Simulation summary

compound & symmetry & system & theory & remark & result \\
\hline
Ga2TeS & P63mc & sheet, 2 layers & DFT (LDA) & doubtful & ionization potential (IP) 4.47 eV \\
TaMo$_3$Se$_4$Te$_4$ & #8 & neutral O interstitial (O$_{\mathrm{i}}$), 24-atom supercell & r²SCAN+rVV10 & - & DOS near E$_F$ (about ±0.4 eV) 0.267 states/eV per atom \\
Zr$_6$CuAs$_2$ & #189 & (10$\bar{1}$0) face, 12.8 Å thick film & r²SCAN+SOC & doubtful: it includes the strain energy of another functional's geometry & surface energy per unit area 1.69 J m-2 \\
RhAl$_4$Ge & #141 & - & SCAN+rVV10 & - & DOS near E$_F$ (about ±0.4 eV) 0.259 states/eV per atom \\
TaW$_2$S$_4$Se$_2$ & #8 & - & DFT (r2SCAN) & doubtful: it includes the strain energy of another functional's geometry & E$_{form}$ -0.91 eV atom⁻¹ \\
ScAg4 & I4/m & (110) surface, 9.2 Å film & r²SCAN+SOC & - & work function Φ 4.15 eV \\
Pb3TiO5 & P21 & - & DD-r²SCANH & - & calculated maximum gap around the Fermi energy 4.278 eV; calculated energy gap between occupied and unoccupied states 4.278 eV \\
wurtzite-derived beryllium silicon nitride & - & Pd-on-Si substitution (Pd$_{\mathrm{Si}}$), substitution level 1/16 & DFT (LDA) & - & M$_{tot}$ per cell 2 μ_B; largest atomic spin magnetic moment 0.704 μ_B \\
CoPd2Al3 & P4/mmm & (101) surface, 11.1 Å film & DFT-PBEsol & - & DOS near E$_F$ (about ±0.2 eV) 0.473 states/eV per atom; largest atomic spin magnetic moment 0.055 μ_B; spin polarization around the Fermi energy 3.21 % \\
NdNi2P2 & I4/mmm & - & DFT-PBEsol & - & spin polarization around the Fermi energy 70.67 %; largest atomic spin magnetic moment 3.082 μ_B \\
Ca$_3$NiAl$_3$Si$_2$ & #189 & (10$\bar{1}$0) face, 5.9 Å thick film & BLYP & - & DOS near E$_F$ (about ±0.2 eV) 1.114 states/eV per atom \\
VTaNbC$_3$ & #107 & - & MACE-MPA-0 (machine-learned potential) & without LO-TO splitting & highest-frequency Γ mode without LO–TO splitting 706 cm^-1 \\
Pd$_5$Ag$_2$ & #15 & Pb-on-Ag substitution (Pb$_{\mathrm{Ag}}$), doped with 25% lead & DFT-PBEsol & - & DOS near E$_F$ (about ±0.4 eV) 1.045 states/eV per atom \\
HfZr4Co5 & P4/mmm & Sc substituting for Zr (site 1 of 2), 1 in 16 & DFT-PBEsol & doubtful: the average over energy may be far from the value at the Fermi level itself, and can even change the other way & spin polarization around the Fermi energy -1.12 % \\
TaNbC & #156 & - & DFT (r2SCAN) & - & E$_{form}$ -0.68 eV atom⁻¹ \\
InTeS & #63 & P-on-Te substitution (P$_{\mathrm{Te}}$), substitution level 1/12 & WC & - & DOS near E$_F$ (about ±0.4 eV) 0.186 states/eV per atom \\
orthorhombic lanthanum copper oxide & - & K-on-La substitution (K$_{\mathrm{La}}$), substitution level 1/8 & HISS & - & DOS near E$_F$ (about ±0.4 eV) 0.083 states/eV per atom \\
Ti$_5$Ru$_2$C$_3$ & #166 & neutral Ru vacancy (V$_{\mathrm{Ru}}$), 40-atom supercell & DFT (r2SCAN) & - & average outward displacement of the defect's nearest neighbors -0.009 angstrom; maximum host-atom displacement Δr$_{max}$ 0.083 angstrom \\
ScHfIr$_2$ & #71 & - & DFT (r2SCAN) & - & bulk modulus B 201 GPa \\
Sr$_2$ZnO$_2$I$_2$ & #139 & - & EV93 & - & calculated bandgap energy 1.76 eV \\
Mg$_5$Y & - & (101) thin film, ~13 Å thick ({301} of the parent tetragonal lattice), outermost Mg replaced by Ag & DFT (r2SCAN) & - & work function Φ 3.76 eV \\
TaPt$_2$ & - & (001) thin film, approximately 10 Å thick, with Ag on the outermost Pt sites & WC & - & DOS near E$_F$ (about ±0.2 eV) 0.753 states/eV per atom \\
Fe2Si & P-62m & (10-10) surface, 16.7 Å film & hybrid DFT (HSE06) & - & DOS near E$_F$ (about ±0.2 eV) 0.294 states/eV per atom; spin polarization around the Fermi energy -25.36 %; largest atomic spin magnetic moment 2.977 μ_B \\
TiZn & #123 & Mn-on-Ti substitution (Mn$_{\mathrm{Ti}}$), substitution level 1/16 & DFT (r2SCAN) & - & unit-cell parameter a 2.816 angstrom; lattice parameter c 3.860 angstrom; mean dopant–neighbour distance over the 12 closest atoms 2.775 angstrom; relative change in volume per atom 0.660 % \\
TiWCo3Pt3 & P-4m2 & - & DFT (r2SCAN) & - & net magnetic moment μ 0.48 μB per atom \\
OsRuAl$_4$ & #26 & - & rMGGAC & - & DOS near E$_F$ (about ±0.4 eV) 0.360 states/eV per atom \\
Ni5Cu6 & C2/m & - & EAM (force field) & - & VRH shear modulus G 71.83 GPa; Young's modulus (Voigt–Reuss–Hill average) 182.8 GPa; ν$_H$ 0.272; longitudinal wave velocity of the polycrystalline aggregate 5.067 km/s; transverse sound velocity v$_t$ of the polycrystalline aggregate 2.835 km/s; Debye temperature from elastic constants 417.5 K \\
Mg$_2$Pd$_3$Sn$_2$ & #160 & Li-on-Pd substitution (Li$_{\mathrm{Pd}}$) (site 2 of 3), substitution level 1/12 & DFT (r2SCAN) & - & DOS near E$_F$ (about ±0.4 eV) 0.364 states/eV per atom \\
Ba3BiO & R-3m & Si substituting for Bi, 1 in 7 & optB88-vdW & - & DOS near E$_F$ (about ±0.4 eV) 0.452 states/eV per atom \\
zirconium titanate & #4 & (001) face, 15.3 Å thick film & hybrid DFT (HSE06) & - & CBM depth below vacuum 1.27 eV \\
RbScHgBr$_6$ & #149 & (11$\bar{2}$0) face, 3.5 Å thick film & r²SCAN+D3(BJ) & - & ionization potential (IP) 7.07 eV \\
Cu$_2$In & #227 & Mg-on-In substitution (Mg$_{\mathrm{In}}$), substitution level 1/8 & hybrid DFT (HSE06) & doubtful & DOS near E$_F$ (about ±0.4 eV) 0.294 states/eV per atom \\